Mg/Hf co-doped rocksalt AlN with 25% Mg and 25% Hf on the cation sites, stress-free, one quasi-random Al24Mg12Hf12N48 cell by r2SCAN+rVV10 -> effective coordination number (ECN) of N 5.7, average bond length of N 2.119 Å
B3-type AlN with cation-site occupancies of 25% Mg and 25% Si, stress-free, one quasi-random Al24Mg12Si12N48 cell by r2SCAN+rVV10 -> effective coordination number (ECN) of N 3.6, average bond length of N 1.862 Å
wz-Al₀.₆₇Sc₀.₃₃N with a cation-site In concentration of 8.33%, stress-free, one quasi-random Al28Sc16In4N48 cell by r2SCAN+rVV10 -> effective coordination number (ECN) of N 3.8, average bond length of N 1.964 Å
wurtzite GaN alloyed with Be and Sn at 16.7% and 16.7% of the cation sites, respectively, stress-free, one quasi-random Ga32Be8Sn8N48 cell by r2SCAN+rVV10 -> effective coordination number (ECN) of N 3.9, average bond length of N 1.934 Å
zinc blende Al0.67Sc0.33N with Si on 6.25% of the cation sites and compensating vacancies on 2.08% of the cation sites, stress-free, one quasi-random Al28Sc16Si3N48 cell by r2SCAN+rVV10 -> effective coordination number (ECN) of N 3.6, average bond length of N 1.928 Å
cation-deficient wurtzite Al₀.₆₇Sc₀.₃₃N with 6.25% of cation sites vacant to compensate Hf on 18.8% of cation sites, stress-free, one quasi-random Al20Sc16Hf9N48 cell by r2SCAN+rVV10 -> effective coordination number (ECN) of N 3.8, average bond length of N 2.017 Å
zinc blende AlN with Mg on 16.7% of the cation sites and Si on 16.7% of the cation sites, stress-free, one quasi-random Al32Mg8Si8N48 cell by r2SCAN+rVV10 -> effective coordination number (ECN) of N 3.7, average bond length of N 1.873 Å
tetragonal (P42/nmc) phase of HfO₂ with cation-site Ta on 6.25% of cation sites and anion-site N on 3.12% of anion sites, stress-free, one quasi-random Hf30Ta2O62N2 cell by r2SCAN+rVV10 (remark: the tetragonal cell is distorted, and is tetragonal only on average) -> effective coordination number (ECN) of N 3.0, average bond length of N 2.059 Å